DFT results

PBEsol ΔSCF on r²SCAN geometries gives P on Si's site next to Ti on Si's site in 4H-SiC (P63mc) (4H polytype, charge +1, on the Si site with 4 C at 1.88 to 1.89 Å, atom: Ti with 4 C at 1.99 to 2.05 Å, part of the defect) (remark: such values missed their lab check, which had only other elements) a Ti 2p core-level shift with respect to Ti_Si in the 0 charge state of 0.45 eV.
r²SCAN+rVV10 predicts that Al/Mo co-doped tetragonal HfO2 (P42/nmc) with 12.5% Al and 6.25% Mo on the cation sites (cell and ions relaxed to zero stress, single Hf26Al4Mo2O64 SQS cell) (remark: the tetragonal cell is distorted, and is tetragonal only on average) has a mean Bader charge on Al atoms of 2.59 e, a mean Bader charge on Hf atoms of 2.73 e, a mean Bader charge on Mo atoms of 2.85 e and a mean Bader charge on O atoms of -1.36 e.
LAK on r²SCAN geometries predicts that an O atom (bonded to 1 In and 2 Ga; 3.36 Å from the defect) at an O vacancy holding two H (charge +2; as one H on metal and a hydroxyl; the missing O was bonded to 3 In and 1 Zn; nearest metals In at 2.1 Å, In at 2.1 Å, Zn at 2.5 Å, In at 2.6 Å and Zn at 3.2 Å) in amorphous In-Ga-Zn-O (In:Ga:Zn = 2:1:3) (remark: such values missed their lab check; a learned potential made the glass) has an oxygen-17 quadrupolar coupling C_Q of 4.36 MHz.
DFT (r2SCAN) gives an In atom (bonded to 6 O at 2.11 to 2.38 Å) in amorphous In-Zn oxide (In:Zn = 5:1) (defect-free, quenched sample 7) (remark: such values missed their lab check, which had only other elements; a learned potential made the glass) a ¹¹⁵In nuclear quadrupole coupling constant (C_Q) of -218 MHz and a ηQ of 0.24.
r²SCAN+rVV10 predicts that N in place of O at the head-to-tail 90° domain wall on (101) in tetragonal PbTiO3 (charge -1, defect at (0.5, 0.5, 0) of the non-polar parent's cell, one defect per 89 Å² of wall) has a shortest N bond length at the most stable site at the domain wall of 1.79 Å, a N Bader charge at the energetically favoured wall site of -1.47 e, a smallest N bond length, lower-energy domain of 1.92 Å and a Bader charge on N in the energetically favoured domain of -1.50 e.
DD-PBE0 on HSE06 geometries predicts that the H(i)–H(i) complex in theta-Al2O3 (charge +1, spin 1/2, about C1 symmetry, nucleus: Al with 6 O at 1.85 to 2.01 Å, 3.99 Å from the atom with the most spin) (remark: this charge is never the stable one; the isotropic part lacks core polarization) has an isotropic ²⁷Al HFCC of 16.3 MHz and a ²⁷Al anisotropic hyperfine constant b (A∥ = a + 2b) of 1.35 MHz.
optB88-vdW//rev-vdW-DF2 predicts that the reaction PH* → H* + P* on Al/Cu-terminated η2-CuAl(001) (axes b < c < a) (remark: the same calculation in rev-vdW-DF2 missed its lab check) has an activation energy from the adsorbed reactant of 0.51 eV.
DFT (r2SCAN) predicts that an As(i) center in zinc-blende ZnS (at the global minimum of its migration energy profile) (remark: a rival form or path lies close; not checked against measurements) has a lowest principal elastic dipole moment at charge -1 and EF = Ev (positive sign: defect expands the lattice) of 12.6 eV, a P2 (principal elastic dipole components ordered P1 ≤ P2 ≤ P3, positive = expansive), q = -1, EF = E_VBM of 14.2 eV and a highest elastic dipole principal value for the defect with charge -1, Fermi level at the top of the valence band (expansion positive) of 18.0 eV.
HSE06 on r²SCAN geometries gives a Ga atom (bonded to 4 O at 1.81 to 1.92 Å) in Ga2O3 with an amorphous structure (defect-free quenched configuration #5) (remark: such values missed their lab check; a learned potential made the glass; the sign means little, as η is near 1) a gallium-71 quadrupolar coupling C_Q of 21.6 MHz.
DFT (PBEsol) gives diffusion of the interstitial F along the (011) twin boundary in C54 TiSi2 (with a the shortest axis and c the longest) (remark: not checked against measurements; some host atoms leave their sites in the lowest form) a lowest-direction migration energy relative to bulk of 0.92 eV and a migration barrier in the easiest direction minus the bulk's, plus the segregation energy of -0.27 eV.
PBEsol on r²SCAN geometries gives Hf-for-Ru substitution in amorphous Ru37Ta37N26 (unweighted average over sites) (remark: not checked against measurements; a learned potential made the glass; only 2 sites gave a value) a site-substitution energy against elemental bulk Hf and Ru of -0.44 eV.
RPBE on rescaled r²SCAN geometries gives H bound to the Ti vacancy in titanium tantalum nitride (TiTaN2) (No. 141) (remark: not checked against measurements; the real crystal is probably full of vacancies, unlike this ideal one) a log₁₀(N_vac/N_host) for a trapped H fraction of 0.5 at T = 100 °C of -15.1, a log₁₀(N_vac/N_host) for a trapped H fraction of 0.5 at T = 400 °C of -8.5 and a log₁₀(N_vac/N_host) for a trapped H fraction of 0.5 at T = 800 °C of -5.5.